At the r2SCAN+rVV10 level, a parallel bilayer of GaSe-type AlSe on ZrS2 with its upper layer shifted 1/6 of the cell's long diagonal from AbC CaaC stacking (stacking written bottom first, anion sites capitalized, strained to a common cell, AbC AbbA stacking sits at 1/3) (remark: not checked against measurements) shows an energy relative to AbC AbbA stacking of 42.60 meV per unit cell, a vertical distance between the nearest atomic planes of adjacent layers of 3.507 Å and a change in electrostatic potential from the bottom vacuum to the top vacuum of 125.4 mV.
According to r2SCAN+rVV10 on rev-vdW-DF2 geometries, an ordered monolayer of the phosphonic acid C10H6F17O3P (R-PO(OH)2 → RPO3* + H2, R = 1H,1H,2H,2H-perfluorodecyl) on pristine (111) facet of Ag (grafting density 2.78 molecules/nm², 1 per simulation cell) (remark: this kind of calculation missed its lab check; such changes were mostly too negative) has a work function shift relative to the uncoated surface of 2.11 eV.
At the PW6B95-D3(BJ)//ωB97X-D3(BJ) level, an intermediate in the gas-phase formation of ReCl₄I and AlClI₂ from ReCl₅ and AlI₃ via ligand exchange (spin multiplicity 3, containing both old and new bonds) (remark: not checked against measurements; strong spin-orbit coupling is left out) shows an enthalpy change from the free reactants at 298 K of -101.3 kJ mol⁻¹.
According to r2SCAN on HSE06 geometries, Hf-site In next to an interstitial Li atom in monoclinic HfO₂ (P2₁/c) (charge +1, spin 1/2, about C1 symmetry, nucleus: O with 3 Hf at 2.13 to 2.16 Å and 1 O at 2.33 Å, with the most spin) (remark: in a test radical the isotropic part was over 25% off the all-electron value) has a ¹⁷O isotropic hyperfine coupling constant of -70.6 MHz and a ¹⁷O anisotropic hfi parameter (A∥ − a)/2 of -69.9 MHz.
According to DFT (r2SCAN), Tl-doped Si₃Ge (P-4m2, 3.12% of Ge sites substituted, 3.8×10²⁰ cm⁻³) (non-SOC calculation, ordered alloy host at its undoped r2SCAN lattice constants, periodic neutral impurity array) (remark: not checked against measurements) has a Fermi level position below the valence band maximum of the undoped host at the same hole concentration with a jellium background of 0.187 eV.
According to rev-vdW-DF2, (CH3)3CNH2 adsorbed on Ru(0001) precovered with 7.9 CO per nm² (1.02 nm² cell) has a minimum adsorbate–surface N–Ru distance of 2.22 Å, a longest C–C bond in the adsorbed species of 1.54 Å and a C-N bond length of the adsorbed species of 1.50 Å.
According to DFT (PBEsol), Pd/RuO₂(110) (single adatom, bare surface) (no chemical reaction with the support) (remark: the same calculation in r2SCAN+rVV10 missed its lab check; the slab's magnetism may be an artefact) has an adatom binding energy E_b, free-atom reference (positive = bound) of 2.50 eV.
According to DFT (r2SCAN), a vacancy of Ga next to interstitial H in beta-Ga2O3 (C2/m) (on the Ga site with 4 O neighbours at a mean 1.84 Å, net spin 1 μB at charge -1 and 0 μB at charge -2, in a metastable form at charge -2) (remark: such barriers missed their lab check, and real ones can be far lower) has a classical thermal barrier for electron capture from the 1D configuration-coordinate model, starting charge state -1 of 0.05 eV and a Marcus barrier height for electron trapping at the defect with charge -1 of 0.09 eV.
According to r2SCAN ΔSCF, the O atom (of those within 4 Å) whose 1s level changes most at an O vacancy (charge 0) in a-In-Zn-O (cation ratio In:Zn = 1:1) (remark: not checked against measurements; a learned potential made the glass; some sites may ionize in a larger cell; some sites aren't minima in HSE06; some sites include a lasting rearrangement of the glass) has a mean core-level binding-energy shift ΔE_B of O 1s (7 sites bonded to 1 In and 3 Zn, zero at the O average of the defect-free film) of 0.15 eV.
At the r2SCAN on r2SCAN+rVV10 geometries level, 2H-WS2 (P63/mmc) with I on 6.25% of the S sites (2.3×10²¹ cm⁻³) (bulk layered crystal, periodic array of neutral dopants, at the undoped r2SCAN+rVV10 lattice) (remark: the same calculation in HSE06 missed its lab check) shows a spin-orbit correction to the optical effective mass m*_opt in a rigid-band model of the pristine host at equal electron density of 14 %.
At the hybrid DFT (HSE06) level, Ge on Si's site with added H near the interface of nitrided SiO2 on the polar faces of 4H-SiC (3.2 Å into the 4H-SiC from interface 1 (4H-SiC Si face (0001), SiO₂ nitrided)) (remark: one site in one model) shows a total spin magnetic moment (q = -1) of 0.00 μB.
According to HISS, Y-site Co in cubic Y₂O₃ (Ia3̄) (Y site with O coordination number 6 and average bond distance 2.28 Å, supercell moment 6 μB for charge +2, 5 μB for charge +1, metastable atomic arrangement for charge +1) (remark: the same atoms are lower as another defect; the spin is unsure; this method missed its lab check) has a (+/2+) double donor level above the valence band of 1.18 eV and a (+/2+) double donor level below the conduction band of 5.25 eV.
According to rev-vdW-DF2//r2SCAN+rVV10, the removal of one surface atom as CBr4(g) on diamond(100)-(2×1), with one H on each dimer atom, after replacing 11.9 H per nm² by Br (1.01 nm² cell) (remark: not checked against measurements; a rebuilt layer, which a real surface needn't reach; an upper bound) has an energy cost of removal at the easiest site found, with any ligands abstracted from the surface of 5.22 eV.
According to r2SCAN+rVV10, one Sr atom on free-standing graphene with a six-atom hole (one ring) whose 6 rim atoms each carry one F (remark: this method missed its lab check; a lower state that displaces an atom of the sheet isn't counted) has a binding strength at the deepest site, measured from the isolated atom (positive if bound) of 1.77 eV, a formation energy at the most stable site, referenced to bulk Sr of 0.21 eV and an energy of the lowest-energy site referenced to the adatom on the pristine sheet of -0.52 eV.
At the hybrid DFT (HSE06) level, As-site N next to a Ga-site vacancy in zincblende GaAs (ground-state structure at each charge state q) (remark: the spin is unsure) shows a (2−/−) double acceptor level above the valence band of 0.44 eV, a linear pressure coefficient of ε(-1/-2) − E_VBM of -2 meV/GPa and a pressure coefficient of the depth of the (-1/-2) charge transition level below the conduction band edge of 120 meV/GPa.
According to DFT (r2SCAN), an O atom (bonded to 1 Ga and 2 Zn; 3.30 Å from the defect) at an O vacancy (charge 0; the missing O was bonded to 4 Zn; nearest metals Zn at 1.3 Å, Zn at 1.7 Å, Zn at 1.8 Å, Zn at 2.9 Å and Zn at 3.5 Å) in amorphous Ga-Zn oxide (Ga:Zn = 1:5) (remark: not checked against measurements; a learned potential made the glass; with the core hole its sign may differ) has an O 1s XPS binding energy shift (initial-state approximation) referenced to the mean of all O sites in the defect-free film of -0.21 eV and an initial-state O 1s core-level binding energy shift relative to the same atom in the defect-free structure of 0.01 eV.
According to hybrid DFT (HSE06), Al-site Ti next to Al-site Y in wurtzite AlN (ground-state structure at each charge state q) (remark: not checked against measurements) has a (−/0) acceptor level above the valence band of 4.85 eV, a linear pressure coefficient of ε(0/-1) − E_VBM of 12 meV/GPa and a pressure coefficient of the depth of the (0/-1) charge transition level below the conduction band edge of 31 meV/GPa.
At the DD-PBE0 on HSE06 geometries level, Si-site Ga next to a C-site vacancy in 4H-SiC (P6₃mc) (4H polytype, charge 0, spin 1/2, on the hexagonal site of Si and the quasi-cubic site of C, about Cs symmetry, nucleus: C with 4 Si at 1.87 to 1.89 Å, 1.87 Å from the atom with the most spin, mean of 2 alike) shows an isotropic HFCC for ¹³C of 25.9 MHz, a dipolar part of the ¹³C hyperfine interaction, (A∥ − A_iso)/2 of 3.46 MHz and an atomic spin population (Voronoi partitioning) of 0.040 electrons.
According to DFT (r2SCAN), Hf diffusing by the vacancy mechanism in Ni₂Si (Pnma) (substitutional on the Ni site, paired with a Ni vacancy, b < a < c setting) has a hafnium Bader net charge in the minimum-energy state of 1.63 e, a Hf magnetic moment in the lowest-energy configuration of 0 μB, a relaxation volume Ω_rel of the lowest-energy state of 7.5 Å3, a shortest Hf–Ni interatomic distance in the most stable configuration of 2.60 Å and a shortest Hf–Si interatomic distance in the most stable configuration of 2.62 Å.
According to HSE06 on r2SCAN geometries, an O atom (bonded to 2 Ga and 1 Zn; 2.64 Å from the defect) at an O vacancy with one H 2.1 Å away (charge -1; as H on metal; the missing O was bonded to 1 Ga and 3 Zn; the metals nearest to the vacant site are Ga at 1.7 Å, Zn at 1.8 Å, Zn at 2.0 Å, Zn at 2.6 Å and Zn at 2.7 Å) in InGaZnO₄ (amorphous, quench rate = 270 K/ps) (remark: such values missed their lab check; a learned potential made the glass; it may ionize in a larger cell; metals trap two of the electrons, and in HSE06 such forms are almost never as stable as charge +1; includes a lasting rearrangement of the glass) has a C_Q(¹⁷O) of -4.65 MHz.
According to LAK with a full core hole on r2SCAN geometries, an O atom (neighbours Ga at 1.93 Å (which has 5 O), Zn at 2.00 Å (5 O), Zn at 2.01 Å (4 O), Zn at 2.06 Å (4 O)) in a-Ga-Zn-O (cation ratio Ga:Zn = 1:1) (quenched structure 2, no defects, broadening of 1 eV, energy axis shifted so the ZnO peak matches experiment) (remark: such values missed their lab check; a learned potential made the glass) has an onset energy of the oxygen K-edge NEXAFS spectrum at the 0.25 Mb level of 532.32 eV, a normalized first moment of the O K-edge XAS spectrum over 528–548 eV of 538.86 eV, an O K-edge NEXAFS peak position (1st of 3) of 534.5 eV, a position of the 2nd of 3 oxygen K-edge absorption peaks of 536.9 eV and an O K-edge XANES peak position (peak 3 of 3) of 543.7 eV.
At the r2SCAN-D4/SMD//B3LYP-D4 level, the aqueous cleavage of the Ge-Ge bond of Ge(OH)F2-GeH3 (a cluster model of germanium) by HF (3 further explicit waters, etchant at 1 mol/L, an alternative to the lowest path found, associative path) (remark: this method missed its lab check; ωB97M-V's barriers for Ge and SiGe are far above those from measured etch rates) shows an activation free energy at 25 °C (largest rise from the reactants or any earlier minimum) of 177.6 kJ mol⁻¹.
According to DFT (r2SCAN), GaN (F4̄3m) (pure shear stress on the (111) plane in the [11̄0] direction) has a shortest interatomic distance d(Ga–N) at the highest stress for pairs that were neighbours before straining of 1.93 Å and a length of the longest original Ga–N bond at the stress maximum of 2.02 Å.
According to r2SCAN+rVV10//rev-vdW-DF2, the reaction Al(CH₃)Cl₂* → Al(CH₃)Cl* + Cl* on Al-terminated D023-ZrAl₃(110) (remark: this method puts whole depositions too far uphill) has a ΔE_rxn (species adsorbed separately) of 0.01 eV.